Calculated properties

We ran MACE-MPA-0 (machine-learned potential) on WSiC2 [I-42d] and found that its Voigt–Reuss–Hill shear modulus is 61.53 GPa, its polycrystalline Young's modulus (Hill) is 166.9 GPa, its single-crystal elastic constant C11 is 287.6 GPa, its single-crystal elastic constant C12 is 185.1 GPa, its single-crystal elastic constant C13 is 160.2 GPa and its single-crystal elastic constant C33 is 203.8 GPa. We ran PET-OMat-S+D3(BJ) (machine-learned potential) on cubic scandium nitride and found that its Voigt–Reuss–Hill shear modulus is 161.9 GPa, its polycrystalline Young's modulus (Hill) is 383.7 GPa, its relative total energy (P63/mmc phase taken as zero) is -160.7 meV/atom, its Poisson's ratio from the Hill-averaged bulk and shear moduli is 0.185, its polycrystalline longitudinal elastic wave velocity vl is 9.799 km s⁻¹ and its transverse sound velocity vt of the polycrystalline aggregate is 6.092 km s⁻¹. When Co2Li9Sr [P6/mmm] is calculated with MACE-MPA-0 (machine-learned potential), the Voigt–Reuss–Hill shear modulus is 8.66 GPa, the polycrystalline Young's modulus (Hill) is 21.19 GPa, the single-crystal elastic constant C11 is 40.65 GPa, the single-crystal elastic constant C12 is 11.04 GPa, the single-crystal elastic constant C13 is 9.13 GPa and the single-crystal elastic constant C33 is 8.93 GPa. We ran PET-MAD-S 1.6+D3(BJ) (machine-learned potential) on ordered In0.4Ga0.6P0.2As0.8 [R3m] and found that its Voigt–Reuss–Hill shear modulus is 34.52 GPa, its polycrystalline Young's modulus (Hill) is 87.61 GPa, its single-crystal elastic constant C11 is 113.7 GPa, its single-crystal elastic constant C12 is 39.45 GPa, its single-crystal elastic constant C13 is 33.03 GPa and its single-crystal elastic constant C33 is 130.3 GPa. We ran MACE-MPA-0 (machine-learned potential) on ordered PbSn0.75Ge0.25 [P-43m] and found that its Voigt–Reuss–Hill shear modulus is 8.05 GPa, its polycrystalline Young's modulus (Hill) is 22.06 GPa, its single-crystal elastic constant C11 is 36.99 GPa, its single-crystal elastic constant C12 is 24.14 GPa, its single-crystal elastic constant C44 is 9.35 GPa and its Poisson's ratio from the Hill-averaged bulk and shear moduli is 0.371. We ran Stillinger-Weber (force field) on ordered Cd0.5Zn0.5S0.5Se0.5 [Pmm2] and found that its Voigt–Reuss–Hill shear modulus is 36.44 GPa, its polycrystalline Young's modulus (Hill) is 92.92 GPa, its Poisson's ratio from the Hill-averaged bulk and shear moduli is 0.275, its polycrystalline longitudinal elastic wave velocity vl is 4.822 km s⁻¹, its transverse sound velocity vt of the polycrystalline aggregate is 2.687 km s⁻¹ and its elastic-constant Debye temperature TD is 309.9 K. We ran PET-OMat-S (machine-learned potential) on CoLi6Sb2 [P-62m] and found that its Voigt–Reuss–Hill shear modulus is 14.26 GPa, its polycrystalline Young's modulus (Hill) is 37.31 GPa, its single-crystal elastic constant C11 is 61.96 GPa, its single-crystal elastic constant C12 is 20.76 GPa, its single-crystal elastic constant C13 is 11.79 GPa and its single-crystal elastic constant C33 is 78.64 GPa. When ordered Sn0.8Si0.2 [R-3m] is calculated with PET-OMat-S (machine-learned potential), the Voigt–Reuss–Hill shear modulus is 22.96 GPa, the polycrystalline Young's modulus (Hill) is 57.52 GPa, the single-crystal elastic constant C11 is 72.45 GPa, the single-crystal elastic constant C12 is 22.99 GPa, the single-crystal elastic constant C13 is 19.52 GPa and the single-crystal elastic constant C33 is 79.67 GPa. We ran SevenNet-0 (machine-learned potential) on RuLiN [P6_3mc] and found that its Voigt–Reuss–Hill shear modulus is 12.43 GPa, its polycrystalline Young's modulus (Hill) is 34.20 GPa, its single-crystal elastic constant C11 is 125.0 GPa, its single-crystal elastic constant C12 is 69.20 GPa, its single-crystal elastic constant C13 is 35.79 GPa and its single-crystal elastic constant C33 is 30.07 GPa. We ran DFT-LDA on wurtzite InAs [P63mc] (remark: doubtful) and found that its Voigt–Reuss–Hill shear modulus is 25.43 GPa, its polycrystalline Young's modulus (Hill) is 67.00 GPa, its single-crystal elastic constant C11 is 96.89 GPa, its single-crystal elastic constant C12 is 50.49 GPa, its single-crystal elastic constant C13 is 34.39 GPa and its single-crystal elastic constant C33 is 117.7 GPa. Experimentally, InAs (F-43m) has a shear modulus of 28 GPa and a Young's modulus of 76 GPa (polycrystal). When CdCaPF [P4/nmm] is calculated with r2SCAN+rVV10+SOC, the Voigt–Reuss–Hill shear modulus is 30.06 GPa, the polycrystalline Young's modulus (Hill) is 78.26 GPa, the single-crystal elastic constant C11 is 139.9 GPa, the single-crystal elastic constant C12 is 29.82 GPa and the single-crystal elastic constant C13 is 43.07 GPa. We ran GFN1-xTB (tight binding) on wurtzite beryllium telluride and found that its Voigt–Reuss–Hill shear modulus is 59.07 GPa, its polycrystalline Young's modulus (Hill) is 144.9 GPa, its single-crystal elastic constant C11 is 172.7 GPa, its single-crystal elastic constant C12 is 53.37 GPa, its single-crystal elastic constant C13 is 35.18 GPa and its single-crystal elastic constant C33 is 201.5 GPa.